First-principles data

formula & symmetry & functional & remark & E_mix (ref. Ti₂Ge and Ti₂Pb, both P63/mmc) [meV atom⁻¹] \\
\hline
Pb₃Ti₈Ge & Imm2 & r2SCAN+SOC & doubtful: it includes the strain energy of another functional's geometry & 14.09 \\